Simulation summary

We ran B3PW91 on rhombohedral NaLuO2 (space group R3m) (fixed NaScO2 cell) and found that its calculated band gap is 6.19 eV.

We ran WC on tetragonal Ba2CaAu (space group P4/mmm) and found that its calculated band gap is 0.00 eV.

When triclinic KCdSbBrCl5 (space group P1) is calculated with RS-DDH, the calculated band gap is 5.26 eV.

When Cu3Si (space group Pmmm) is calculated with HSE06 hybrid DFT, the calculated band gap is 0.00 eV.

When orthorhombic HgCd3STe3 (space group Amm2) is calculated with HSE06 hybrid DFT, the calculated band gap is 0.54 eV.

When tetragonal Sn2GeSiAs4 (space group I-42m) is calculated with BEEF-vdW, the calculated band gap is 0.00 eV.

We ran DD-RSH-CAM on monoclinic Sn2Pb2S2TeSe (space group Pm) (uniaxial ε_[100] = +2.4%, ε⊥ = 0) and found that its calculated band gap is 1.02 eV.

We ran HSE06 hybrid DFT on trigonal ZrPtS3Te (space group P3m1) (fixed ZrHfS3Te cell) and found that its calculated band gap is 0.00 eV.

When tetragonal HfV3P2 (space group I4mm) (under biaxial strain of +1.5% in the (110) plane, other dimensions fixed) is calculated with HSE06 hybrid DFT, the calculated band gap is 0.00 eV.

We ran M06-SX on Hf2IrAl3 (space group R-3m) and found that its calculated band gap is 0.00 eV.

We ran SOGGA on tetragonal Al4NP2Sb (space group P-4m2) and found that its calculated band gap is 0.00 eV.

We ran r2SCAN meta-GGA on antiperovskite Mn3PtN (space group Pm-3m) (on the lattice of Mn3CuN) and found that its calculated band gap is 0.00 eV.

We ran DFT-LDA on orthorhombic AlNbO4 (space group Cmmm) and found that its calculated band gap is 1.48 eV.

When rhombohedral LiOsF6 (space group R-3) is calculated with DD-PBE0, the calculated band gap is 6.65 eV.

We ran HSE06 hybrid DFT on tetragonal Cs2SI4 (space group I4/mmm) and found that its calculated band gap is 2.61 eV.

When rhombohedral BAlNAs (space group R3m) is calculated with HISS, the calculated band gap is 0.00 eV.